DFT results

r2SCAN+rVV10 predicts that the reaction O-H* + Mo(NtBu)2(NMe2)2 → O-Mo(NtBu)(NHtBu)(NMe2)2* (Mo(NtBu)2(NMe2)2 = bis(tert-butylimido)bis(dimethylamido)molybdenum) on methylated amorphous SiO2 (a model of SiOCH), with 2.8 Si-CH3 and 1.4 OH per nm² (1.45 nm² cell) (remark: this method missed its lab check on barriers; one patch of a glass that a learned potential made; the slab may have a lower form) has an energy barrier with respect to the adsorbed state of 0.38 eV and a transition-state energy referenced to the reactants at infinite separation of -0.69 eV.
DFT (r2SCAN) gives Ir_Ga in InGaZnO4 (space group P2/m, no. 10) (ordered cations, spin moment of 1 μB in the +1 charge state and 2 μB in the 0 charge state) (remark: from an extrapolated curve; such values missed their lab check) an E(q = 0, R_eq of q = +1) − E(q = 0, R_eq of q = 0) of 0.98 eV and a dimensionless Huang–Rhys coupling constant S for the defect relaxing in charge state 0 from its charge +1 geometry of 26.
r2SCAN + one-dimensional multiphonon theory with HSE06 coupling gives P_O in monoclinic HfO2 (O site in a shell of 3 Hf, mean radius 2.08 Å, charge states 0 and -1 with net moments of 1 μB and 0 μB respectively) (remark: one charge is never the lowest (negative U); such values missed their lab check badly, and real capture can be far faster) a direct nonradiative multiphonon electron capture cross section at T = 300 K, initial charge state 0 of 1.1e-18 cm².
transition-state theory on r2SCAN+rVV10 predicts that the reaction [C2H3O2]* + MoO2Cl2 → Cl* + [C2H3O2]MoO2Cl* at a full inhibitor layer of acetic acid (bound by AcOH → C2H3O2* + ½ H2; 7.6 per nm²) on clean Ru(0001) (at a gas pressure of 10 Pa, in a 1.57 nm² simulation cell) (remark: not checked against measurements; a lower path may exist; an unconfirmed saddle; the adsorbed precursor is ionized, so this holds only at about one per cell; the product can fall back, so it assumes a further step that takes 1 s; with estimated vibrations) has a log10 of net reaction events per site per second at 250 °C, disregarding competing reactions of -17.0, a log10 of net reaction events per site per second at 400 °C, disregarding competing reactions of -16.2 and a log10 of net reaction events per site per second at 550 °C, disregarding competing reactions of -15.7.